Simulation summary

According to PBEsol, orthorhombic Nb1 O5 V1 in Pmc21, no. 26 has a calculated bandgap energy of 1.5 eV.

According to PBEsol, the monoclinic Al2 As2 B1 Ga1 Sb2(010) surface in Cm, no. 8 (8.0 Å thick film) has a calculated bandgap energy of 0.8 eV.

According to HSE06, the (100) surface of Sr2HfSnO6 in I4/m (5.8 Å film) has a calculated bandgap energy of 4.3 eV.

According to PBE, the trigonal C3 Hf1 N3 Nb2 Zr3(10-10) surface in P31m, no. 157 (4.8 Å thick film) has a calculated bandgap energy of 0.0 eV.

According to PBE, trigonal F6 K1 Ti1 Tl1 in P3m1, no. 156 has a calculated bandgap energy of 3.9 eV.

According to PBE, 2H-WS2 has a calculated bandgap energy of 1.0 eV. In experiments on it, the band gap is 1.4 eV (2H, bulk, indirect).

According to LDA, Sn3Ge3Si2 in Fmm2 has a calculated bandgap energy of 0.0 eV.

At the revTPSS level, the (010) surface of In3PSb2 in Imm2 (13.4 Å film) shows a calculated bandgap energy of 0.5 eV.

At the vdW-DF-cx level, the orthorhombic Ir1 Ni1 Si2(100) surface in Pmn21, no. 31 (3.4 Å thick film) shows a calculated bandgap energy of 0.0 eV.

At the HSE06 level, monoclinic Cd1 Pb10 Te12 Zn1 in C2/m, no. 12 shows a calculated bandgap energy of 0.7 eV.

According to LDA, K3Na2Cl5 in Immm has a calculated bandgap energy of 4.8 eV.

According to PBEsol, the hexagonal Au1 S1(10-10) surface in P63mc, no. 186 (13.2 Å thick film) has a calculated bandgap energy of 0.0 eV.

According to HSE06@PBE, the trigonal Al1 Ga2 P3(11-20) surface in P3m1, no. 156 (7.7 Å thick film) has a calculated bandgap energy of 1.9 eV.

According to RPBE, orthorhombic ordered Sn0.25Si0.75 in Pmma, no. 51 has a calculated bandgap energy of 0.0 eV.

At the HSE06@PBE level, an ultrathin sheet of monoclinic Mo1 S3 Se3 W2 in Cm, no. 8 (1-layer slab) shows a calculated bandgap energy of 2.3 eV.

At the PBE level, triclinic As1 Bi1 O10 P1 Sb1 in P1, no. 1 (remark: doubtful) shows a calculated bandgap energy of 1.3 eV.